ZrPt5Ga (P4/mmm) by DFT-r2SCAN → density 16.48 g/cm³, energy above competing phases -27 meV/atom, cohesive energy 6.19 eV/atom, states at Fermi level 0.27 per eV per atom
Ba2Ni2Zn (No. 166) by DFT-r2SCAN → density 5.25 g/cm³, energy above competing phases 1 meV/atom, cohesive energy 3.07 eV/atom, states at Fermi level 0.86 per eV per atom
MgZn4O5 (No. 156) by DFT-r2SCAN → density 5.13 g/cm³, energy above competing phases 22 meV/atom, cohesive energy 4.04 eV/atom
Ag2BeSnSeS3 (No. 8) by r2SCAN+rVV10 → density 4.99 g/cm³, energy above competing phases 71 meV/atom, cohesive energy 3.68 eV/atom
Cs2V5O13 (I4mm) by r2SCAN+U → density 3.38 g/cm³, energy above competing phases -2 meV/atom [experimental value: density = 3.39 g/cm³ (tetragonal)]
LiGa(PO4)F (No. 2) by DFT-r2SCAN → density 3.80 g/cm³, energy above competing phases -5 meV/atom, cohesive energy 5.04 eV/atom
K5AuCl4 (No. 12) by r2SCAN+rVV10 → density 2.83 g/cm³, energy above competing phases 34 meV/atom, cohesive energy 3.22 eV/atom
rutile CrO2 (No. 136) by r2SCAN+U → density 4.90 g/cm³, states at Fermi level 0.138 per eV per atom [experimental value: density = 4.9 g/cm³]
Fe6Ga (No. 12) by DFT-r2SCAN → density 8.04 g/cm³, energy above competing phases 1 meV/atom, cohesive energy 4.48 eV/atom, states at Fermi level 0.51 per eV per atom
Re2Al (No. 139) by r2SCAN+rVV10 → density 15.68 g/cm³, cohesive energy 6.87 eV/atom, states at Fermi level 0.451 per eV per atom
NaCdAsO4 (Pnma) by DFT-r2SCAN → density 4.75 g/cm³, energy above competing phases -55 meV/atom, cohesive energy 3.99 eV/atom
La4IrGa3 (No. 25) by r2SCAN+rVV10 → density 7.53 g/cm³, energy above competing phases 37 meV/atom, cohesive energy 4.89 eV/atom, states at Fermi level 0.91 per eV per atom
tetragonal Fe2B by DFT-r2SCAN → density 7.41 g/cm³, energy above competing phases -28 meV/atom, cohesive energy 5.42 eV/atom, states at Fermi level 0.51 per eV per atom [experimental value: density = 7.34 g/cm³ (298 K)]
CaCd2ZnTe4 (No. 82) by r2SCAN+rVV10 → density 4.99 g/cm³, energy above competing phases 121 meV/atom, cohesive energy 2.82 eV/atom
Y3VO6 (Cmc21) by DFT-r2SCAN → density 5.13 g/cm³, energy above competing phases 69 meV/atom, cohesive energy 6.92 eV/atom
Rh7MoSe36Cl24 (No. 1) by r2SCAN+rVV10 → density 4.23 g/cm³, energy above competing phases 14 meV/atom, cohesive energy 3.06 eV/atom
HfTi4N4 (C2/m) by DFT-r2SCAN → density 7.11 g/cm³, energy above competing phases 53 meV/atom, cohesive energy 6.68 eV/atom, states at Fermi level 0.57 per eV per atom
Au5Sn7 (No. 12) by r2SCAN+rVV10 → density 10.55 g/cm³, cohesive energy 3.67 eV/atom, states at Fermi level 0.36 per eV per atom
Sr11CaCo6Si12O42 (No. 1) by r2SCAN+U → density 3.95 g/cm³, energy above competing phases 2 meV/atom
YZn3 (Pnma) by DFT-r2SCAN → density 6.56 g/cm³, energy above competing phases -4 meV/atom, cohesive energy 2.54 eV/atom, states at Fermi level 0.42 per eV per atom
YMnB (No. 129) by DFT-r2SCAN → density 5.11 g/cm³, energy above competing phases 50 meV/atom, cohesive energy 4.83 eV/atom, states at Fermi level 0.53 per eV per atom
NaInTe2 (Ibam), no spin by DFT-r2SCAN → density 5.08 g/cm³, cohesive energy 2.75 eV/atom
SrTi2O5 (No. 59) by DFT-r2SCAN → density 3.99 g/cm³, energy above competing phases 17 meV/atom, cohesive energy 6.56 eV/atom
Mn7Fe (No. 123) by DFT-r2SCAN → density 6.62 g/cm³, energy above competing phases 41 meV/atom, cohesive energy 3.37 eV/atom, states at Fermi level 0.80 per eV per atom